We ran MACE-MPA-0 (machine-learned potential) on cubic NbSe2 [#205] (remark: doubtful: it includes the strain energy of another functional's geometry) and found that its formation enthalpy is -0.40 eV per atom.
We ran r2SCAN meta-GGA on monoclinic SbAl3N4 [#8] and found that its mh* (harmonic average over directions) is 1.003 m0.
We ran DFT (PBEsol) on Ir12Co2Ni [I4/m] (+1.6% biaxial strain in the (001) plane) and found that its cell length a is 6.060 Å, its c-axis lattice parameter is 11.14 Å, its mass density is 20.16 g cm⁻³, its mean nearest-neighbour distance is 2.651 Å, its minimum first-shell coordination distance d_min of Ir is 2.649 Å and its longest Ir–X distance (X = first-shell neighbor) is 2.764 Å.
We ran GFN1-xTB (tight binding) on trigonal AlB5N6 [#156] ((10-10) biaxial strain, ε = -3.6%) and found that its atomic volume is 6.4 Å³/atom.
When rhombohedral CsTiS2 [#160] is calculated with MACE-MPA-0 (machine-learned potential), the C44 is 28.40 GPa, the polycrystalline Poisson's ratio ν (Hill average) is 0.271, the polycrystalline longitudinal sound velocity is 4.440 km s⁻¹, the speed of sound (shear waves, polycrystal) is 2.488 km s⁻¹ and the ΘD (elastic) is 285.3 K.
We ran r²SCAN+D3(BJ) on C10H5Cl2NO2 [P-1] (at 1 GPa) (remark: doubtful) and found that its conduction-band effective mass is 4.88 m0.
When tetragonal Mo4IrCoSi2 [#115] is calculated with v2-sregTM, the calculated electronic band gap is 0.00 eV.
When Fe2Pd9Bi [I4/mmm] (I4/mmm order with 67% unlike pairs) is calculated with SevenNet-l3i5 (machine-learned potential) (remark: not the ground state), the bulk modulus is 180 GPa.
We ran GLLB-SC on orthorhombic ordered SrSe0.25Te0.75 [#65] and found that its mh* (harmonic average over directions) is 0.457 m0.
When monoclinic Pb3HgSSe3 [#8] is calculated with DFT-LDA, the speed of sound (shear waves, polycrystal) is 1.400 km s⁻¹ and the ΘD (elastic) is 156.1 K.
We ran DFT-LDA on tetragonal Na2FeH4 [#139] and found that its formation enthalpy is -0.20 eV per atom.
We ran RS-DDH on rhombohedral CrAlF6 [#148] and found that its calculated electronic band gap is 8.29 eV.
We ran r2SCAN meta-GGA on monoclinic LuScTa2O8 [#3] and found that its atomic volume is 12.1 Å³/atom.
We ran HSE06 hybrid DFT on SrNiF6 [R-3] and found that its calculated smallest direct gap is 4.437 eV, its shear modulus (VRH average) is 12.41 GPa, its isotropic Young's modulus in the Voigt–Reuss–Hill (VRH) scheme is 29.75 GPa, its C11 is 31.67 GPa, its C12 is -0.01 GPa and its C13 is 11.39 GPa.
We ran N12 on Tl2Al3P3S3 [Pmm2] and found that its conduction-band effective mass is 0.25 m0.
We ran r2SCAN meta-GGA on Ta4Co5P5 [I-4] (at 4 GPa) (remark: doubtful) and found that its mh* (harmonic average over directions) is 2.771 m0.